A (100)-oriented film of ZrTiAg (thickness ≈ 9 Å, Li substituted for the outermost Ag) was studied in HSE06, where its magnetic moment per atom equals 0.26 μ_B/atom. Within LDA, the RbCrVCl6(11-20) surface in P312, trigonal (12.4 Å thick layer) is found to have a magnetic moment per atom of 0.67 μ_B/atom. the Fe2Co(10-10) surface in P-3m1, trigonal (3.4 Å thick layer) was studied in HSE06, where its magnetic moment per atom equals 2.74 μ_B/atom. Within PBEsol, the CrTiHfN3(11-20) surface in P3m1, trigonal (7.7 Å thick layer) (remark: not the ground state) is found to have a magnetic moment per atom of 0.42 μ_B/atom. Within PBEsol, Ru2IrRhCo5Pt in Cm, monoclinic is found to have a magnetic moment per atom of 0.72 μ_B/atom. the Co3PdNi(11-20) surface in R3m, rhombohedral (6.4 Å thick layer) was studied in r2SCAN, where its magnetic moment per atom equals 1.35 μ_B/atom. Co5Cu in Pm, monoclinic was studied in r2SCAN, where its magnetic moment per atom equals 1.47 μ_B/atom. Within rMS-RPBEl, Fe6Al2GaB6 in C2/m, monoclinic is found to have a magnetic moment per atom of 0.58 μ_B/atom. The (110) surface of MnCu2In in Fm-3m (4.3 Å film) was studied in PBEsol, where its magnetic moment per atom equals 1.02 μ_B/atom. Within r2SCAN, a (110)-oriented film of GdCu (thickness ≈ 12 Å, Mg substituted for the outermost Cu) is found to have a magnetic moment per atom of 3.85 μ_B/atom. SmSeO3Cl in Pnma, orthorhombic was studied in HSE06, where its magnetic moment per atom equals 0.83 μ_B/atom. The (001) surface of VCoAs in Pnma (13.7 Å film) was studied in PBEsol (remark: doubtful), where its magnetic moment per atom equals 0.12 μ_B/atom. Within PBEsol, the Ir2Ni5Ga(110) surface in Fmmm, orthorhombic (6.3 Å thick layer) is found to have a magnetic moment per atom of 0.28 μ_B/atom. Within OFR2, VSnS2Se2 in P2/m, monoclinic is found to have a magnetic moment per atom of 0.15 μ_B/atom. Mn3FePdNi5 in Pmm2 was studied in r2SCAN (remark: doubtful: it relaxed to a cell whose proportions differ from the given one's by over 8%), where its magnetic moment per atom equals 1.83 μ_B/atom. Within r2SCAN, a (100)-oriented film of potassium manganese fluoride (~9 Å thick) (remark: not the ground state) is found to have a magnetic moment per atom of 1.00 μ_B/atom. Co5In2Ni in Cm, monoclinic was studied in SOGGA, where its magnetic moment per atom equals 1.04 μ_B/atom. TbPtP in P-6m2, hexagonal was studied in PBEsol, where its magnetic moment per atom equals 2.01 μ_B/atom. Within revTPSS, the (111) surface of Rb2ReBr6 in Fm-3m (12.1 Å film) (remark: not the ground state) is found to have a magnetic moment per atom of 0.33 μ_B/atom. the Heusler TiCo2Al(110) surface in Fm-3m, cubic (6.1 Å thick layer) was studied in LDA, where its magnetic moment per atom equals 0.00 μ_B/atom. Within PBEsol, Mn2Ru2Rh2SiGe in P-4m2 is found to have a magnetic moment per atom of 1.00 μ_B/atom. Within PBEsol+U, plutonium oxybromide in P4/nmm, tetragonal is found to have a magnetic moment per atom of 1.67 μ_B/atom. A 2D form of TiVSn2S8 in P2/m, monoclinic (number of layers: 2) was studied in LDA, where its magnetic moment per atom equals 0.04 μ_B/atom. Within PBEsol, the Ni7Al(100) surface in I4/mmm, tetragonal (5.2 Å thick layer) is found to have a magnetic moment per atom of 0.42 μ_B/atom. The (100) surface of CoNi2Cu in I4/mmm (3.5 Å film) was studied in mTASK, where its magnetic moment per atom equals 0.88 μ_B/atom. the Mg3MnO4(100) surface in I4/mmm, tetragonal (8.5 Å thick layer) was studied in r²SCAN+rVV10 (remark: not the ground state), where its magnetic moment per atom equals 0.62 μ_B/atom. Within optPBE-vdW, the (100) surface of MoCo3 in Pmmn (4.0 Å film) is found to have a magnetic moment per atom of 0.63 μ_B/atom. The (311) surface of L12 CrPt3 in Pm-3m (3.5 Å film) was studied in vdW-DF-cx, where its magnetic moment per atom equals 0.80 μ_B/atom. Within MS1, Ca3FeN3 in Cmcm, orthorhombic is found to have a magnetic moment per atom of 0.43 μ_B/atom. Within r2SCAN, the ZrCrGe(10-10) surface in P-62m, hexagonal (5.8 Å thick layer) is found to have a magnetic moment per atom of 0.89 μ_B/atom. Within r²SCAN+rVV10, the (010) surface of Cs4RuO4 in C2/m (6.6 Å film) is found to have a magnetic moment per atom of 0.22 μ_B/atom. the CoCu3(010) surface in C2/m, monoclinic (4.9 Å thick layer) was studied in HSE06, where its magnetic moment per atom equals 0.50 μ_B/atom.